{"formula": "MgYCuAsP", "sg": "P3m1, no. 156", "case": "SL with (m, n) = (2, 2)", "xc": "vdW-DF2", "calculated band gap [eV]": 0.34}
{"formula": "MnFeCo₂Si₂", "sg": "P2₁/c, no. 14", "case": "SL with (m, n) = (2, 2)", "xc": "r2SCAN", "density of states N(E) averaged over approximately E_F ± 0.4 eV [states/eV per atom]": 0.458, "spin polarization near E_F [%]": -41.72, "highest spin moment of any atom [μ_B]": 3.361}
{"formula": "FeCoRuGe", "sg": "F-43m", "case": "1 + 1 superlattice", "xc": "HSE06", "density of states N(E) averaged over approximately E_F ± 0.4 eV [states/eV per atom]": 0.161, "spin polarization near E_F [%]": 93.65, "Hill-averaged shear modulus G_H [GPa]": 86.91, "isotropic Young's modulus in the Voigt–Reuss–Hill (VRH) scheme [GPa]": 229.2, "highest Gamma-point phonon wavenumber of the calculated cell [cm^-1]": 247.7, "highest spin moment of any atom [μ_B]": 3.363}
{"formula": "HfAuGa", "sg": "F-43m", "xc": "PBEsol", "electron effective mass m* [m_0]": 0.36}
{"formula": "CrSCl (chromium thiochloride)", "case": "two-dimensional (2D) nanosheet, 2L, θ = 180°, Cl atop Cl", "xc": "TM", "remark": "doubtful", "E_vac − E_CBM [eV]": 5.47}
{"formula": "ordered Cr₅Sn₀.₅Ge₀.₅", "sg": "Cmmm, no. 65", "case": "SL with (m, n) = (1, 1)", "xc": "r2SCAN", "density of states N(E) averaged over approximately E_F ± 0.4 eV [states/eV per atom]": 0.618}
{"formula": "BaNiS₃", "sg": "P6₃/mmc, no. 194", "xc": "PBEsol+DMFT", "maximum dynamically screened moment of a d shell in the paramagnetic state [μ_B]": 0.027, "largest unscreened (instantaneous) d-shell local moment [μ_B]": 1.103}
{"formula": "Ta₃Ni₂", "sg": "I4/mmm, no. 139", "xc": "EAM (force field)", "bulk modulus K [GPa]": 138}
{"formula": "LiYCu₂P₂", "sg": "P-3m1, no. 164", "xc": "mBEEF", "calculated band gap [eV]": 0.00}
{"formula": "Hf₂IrPdSi₂", "sg": "P2₁/c, no. 14", "case": "SL with (m, n) = (2, 2)", "xc": "PET-OMAD-S (machine-learned potential)", "bulk modulus K [GPa]": 184}
{"formula": "Co6NiPt", "sg": "P4/mmm", "case": "1 + 1 superlattice", "xc": "MACE-MPA-0 (machine-learned potential)", "cell volume per atom [Å3/atom]": 11.7}
{"formula": "Y₂Ir₂Zn", "sg": "Immm, no. 71", "xc": "SevenNet-0 (machine-learned potential)", "θ_D from elastic constants [K]": 204.6}
{"formula": "Rh₃Fe", "sg": "P6₃/mmc, no. 194", "xc": "TM", "density of states N(E) averaged over approximately E_F ± 0.4 eV [states/eV per atom]": 1.210, "spin polarization near E_F [%]": 28.28, "highest spin moment of any atom [μ_B]": 2.936}
{"formula": "ordered Hf₀.₅Ti₀.₅Cr₂", "sg": "F-43m, no. 216", "case": "SL with (m, n) = (1, 1)", "xc": "r2SCAN", "bulk modulus K [GPa]": 207}
{"formula": "MgSiSb2", "sg": "I-42d", "xc": "HSE06", "calculated band gap [eV]": 1.48}
{"formula": "Ca2Ni3CuSiGe", "sg": "P3m1", "case": "1 + 1 superlattice", "xc": "PBEsol", "cell volume per atom [Å3/atom]": 17.0}